tetragonal InAl₄As₄Sb (space group I-4m2), at 8 GPa by HSE06 => onset of the high-absorption region (α ≥ 10/μm) 3.282 eV, 589 nm reflectivity 27.65 %, RI at 589 nm 3.217, Im(ñ) at 589 nm 0.032, RI at 193 nm 1.719
rhombohedral LiAuF₂ (space group R-3m) by r²SCAN50 => calculated lowest direct bandgap 6.944 eV